The 193Ir Mössbauer spectrum of Zr3NiIr2Zn2In (Amm2) was studied in DFT (r2SCAN), where its nuclear quadrupole splitting of Ir equals 5.00 mm/s, its electric field gradient (EFG) V_zz at iridium nuclei equals 32.2 ×10²¹ V/m² and its Ir-site field-gradient asymmetry parameter equals 0.19. MgZnSe2 (Pmn21) was studied in r²SCAN+rVV10, where its rms displacement of Se along the a axis at 298 K equals 0.108 Å, its rms displacement u_rms of Se along [010] at T = 298 K equals 0.105 Å and its r.m.s. amplitude of thermal vibration of Se along the c-axis at T = 298 K equals 0.110 Å. Within GW (G₀W₀@r²SCAN), CrTi2F9 (C2) is found to have a theoretical band gap of 1.66 eV. Within r²SCAN with HSE06 band edges, Li(Cd) in Mg5CdO6 (C2/m) (in the growth limit that most favours this defect) is found to have a formation energy with the Fermi level at midgap of -0.84 eV. thiospinel nickel cobalt sulfide was studied in DFT (r2SCAN), where its lowest volume plasmon energy E_p equals 22.47 eV. Within r²SCAN + spin-orbit coupling, SrSb2 (P21/m) (remark: The undoped crystal's own electrons and holes change the coefficient by 10 μV/K or more up to 10¹⁹ per cm³ at 300 K, up to 10²⁰ at 600 K and up to 10²⁰ at 900 K, and the second set's often at heavier doping and lower temperature too. Those values, of which some even have their sign reversed, hang on the gap, and on giving electrons and holes the same relaxation time. r2SCAN usually makes a gap too narrow) is found to have an intrinsic thermopower along the most conductive direction at 300 K of 41 uV/K. KHgScCl6 (P-31c) was studied in r²SCAN+rVV10, where its modulus of the mercury nuclear quadrupole coupling e²Qq/h equals 21.8 MHz and its highest zero-field quadrupole resonance frequency of the Hg nuclei equals 10.9 MHz. Within r²SCAN+rVV10, CsPu2Br6 (C2/m) is found to have a theoretical band gap including spin-orbit coupling of 0.21 eV. Sc2In3NpSe6 (C2/m) was studied in r²SCAN+rVV10, where its theoretical band gap including spin-orbit coupling equals 0.65 eV. Within DFT (r2SCAN), Mn2Os(CN)6 (P-31m) (at 300 K) is found to have a κ_lat (a axis) of 3.1 W/(m·K), a lattice thermal conductivity κ_l in the b direction of 3.1 W/(m·K) and a κ_L,c of 4.2 W/(m·K). The 197Au Mössbauer spectrum of LaAuBi2 (I4/mmm) was studied in r²SCAN+rVV10, where its nuclear quadrupole splitting of Au equals -0.39 mm/s, its electric field gradient (EFG) V_zz at gold nuclei equals -3.70 ×10²¹ V/m² and its Au-site field-gradient asymmetry parameter equals 0.00. Na(Ba) in Ba(PF6)F (P-1) (in the growth limit that most favours this defect) was studied in r²SCAN with HSE06 band edges (remark: further charges may be stable), where its formation energy with the Fermi level at midgap equals -1.05 eV. NaTeCl6 (C2/m) was studied in r²SCAN+rVV10, where its Te–Cl nearest-neighbor distance equals 2.44 Å and its Na–Cl nearest-neighbor distance equals 2.76 Å. Within DFT (r2SCAN), the 197Au Mössbauer spectrum of Sc2CuAuC (P4/mmm) is found to have a nuclear quadrupole splitting of Au of -0.86 mm/s, an electric field gradient (EFG) V_zz at gold nuclei of -8.09 ×10²¹ V/m² and an Au-site field-gradient asymmetry parameter of 0.00. C on F's site in Sc2CF2 (P-3m1) was studied in r²SCAN+rVV10 with HSE06 band edges (remark: further charges may be stable), where its charge-state transition level (2+/+) referenced to the VBM equals 0.80 eV. Within r²SCAN+rVV10 with HSE06 band edges, the HfN (100)/Bi2Se3 monolayer contact (remark: the sheet didn't stay whole; this method failed a lab check: a barrier's change between two contacts, against spectra) is found to have a Schottky barrier height for electrons of -1.007 eV. scheelite-type potassium pertechnetate (300 K) was studied in DFT (r2SCAN), where its lattice thermal conductivity of a polycrystal with 100 nm grains equals 0.95 W/(m·K), its thermal diffusivity of the lattice equals 0.55 mm²/s and its anharmonic phonon line width in % of frequency (heat-capacity-weighted average) equals 3.5. Within DFT (r2SCAN), Zr7Ir2Te2 (Imm2) is found to have an electric field gradient (EFG) V_zz at iridium nuclei of 31.4 ×10²¹ V/m², an Ir-site field-gradient asymmetry parameter of 0.42, a modulus of the iridium nuclear quadrupole coupling e²Qq/h of 620 MHz and a highest zero-field quadrupole resonance frequency of the Ir nuclei of 319 MHz. Within DFT (r2SCAN), Sr2ZnIrO6 (P-1) is found to have an electric field gradient (EFG) V_zz at iridium nuclei of 1.96 ×10²¹ V/m², an Ir-site field-gradient asymmetry parameter of 0.07, a modulus of the iridium nuclear quadrupole coupling e²Qq/h of 38.7 MHz and a highest zero-field quadrupole resonance frequency of the Ir nuclei of 19.4 MHz. Sr5Co3F19 (Cc) was studied in r²SCAN+U, where its formation energy equals -3.33 eV/atom. Interstitial B in PKU-5 (Al4B6O15) was studied in r²SCAN with HSE06 band edges (remark: further charges may be stable), where its unpaired electron count at charge -2 equals 1. Within G₀W₀@r²SCAN, La3CuO2S3 (Pnma) (r2SCAN-optimized structure) is found to have a theoretical minimum direct band gap of 2.06 eV. Within HSE06 + spin-orbit coupling, electrons in cubic titanium disulfide (Fd-3m) is found to have a Seebeck coefficient α for a doping density of 1e+18/cm³ at 900 K of -35 uV/K. Within r²SCAN+rVV10 with HSE06 band edges, Fm-3m K2Se(110) on I4/mmm Bi2O2Se(103) is found to have a conduction band discontinuity ΔE_c (positive if higher in K2Se) of 1.49 eV.